{"formula": "isolated slab with 6 metal-atom layers built from bulk ferroelectric Pca21 Hf₀.₅Zr₀.₅O₂ in the (010) orientation", "case": "polar axis c, Hf and Zr in alternate planes, in-plane lattice relaxed, with areas as cut, bare", "xc": "r2SCAN+rVV10", "remark": "not checked against measurements", "effective coordination number in cation layer 1 (counted from the surface, mean of both faces)": 5.4, "effective coordination number in cation layer 2 (counted from the surface, mean of both faces)": 6.8, "effective coordination number in cation layer 3 (counted from the surface, mean of both faces)": 6.9}
{"formula": "unsupported 6-cation-layer ZrO₂ (001) slab cleaved from the tetragonal P42/nmc phase", "case": "planes indexed using lattice constants 3.6, 3.6, 5.2 Å, surface oxygen replaced by NH, 2 on each face of the 26 Å² cell", "xc": "r2SCAN+rVV10", "remark": "not checked against measurements", "effective coordination number in cation layer 1 (counted from the surface, mean of both faces)": 4.7, "effective coordination number in cation layer 2 (counted from the surface, mean of both faces)": 6.5, "effective coordination number in cation layer 3 (counted from the surface, mean of both faces)": 6.6}
{"formula": "isolated slab with 8 metal-atom layers built from bulk ferroelectric Pca21 HfO₂ in the (100) orientation", "case": "c-axis polarization, 2 H₂O added to each side of the slab, in-plane cell area 25 Å²", "xc": "r2SCAN+rVV10", "remark": "not checked against measurements", "effective coordination number in cation layer 1 (counted from the surface, mean of both faces)": 6.6, "effective coordination number in cation layer 2 (counted from the surface, mean of both faces)": 6.7, "effective coordination number in cation layer 3 (counted from the surface, mean of both faces)": 6.8, "effective coordination number in cation layer 4 (counted from the surface, mean of both faces)": 6.8}